Calculated properties

Crystal; Case; Theory; Remark; Result
P-substituted Ru(10-10) (one host atom replaced in the top layer); -; RPBE on rescaled rev-vdW-DF2 geometries; the same calculation in rev-vdW-DF2 missed its lab check on pure metals; "substitution energy of P for Ru (P referenced to gas-phase PH3 minus 3/2 H2, Ru to solid Ru) -1.78 eV; solute segregation energy (zero at the corresponding site 4.6 Å deep, negative where this site is more stable) -2.53 eV"
all-amorphous Al2O3-on-InGa3Zn2O8 stack; "added Hf atom (bonded to 6 O at 1.97 to 2.82 Å; 1.7 Å into the amorphous InGa3Zn2O8 from the interface) at Hf on Ga's site with added H (charge +2; 2.5 Å into the amorphous InGa3Zn2O8 from the interface) in a stack"; r2SCAN ΔSCF on HSE06 geometries; "atoms' shifts narrowly missed their lab check; one small model of the interface; includes a wider rearrangement of the stack"; Hf 4f binding energy relative to gas-phase HfF4 (solid referenced to the valence band maximum of amorphous InGa3Zn2O8, gas to the vacuum level) -10.04 eV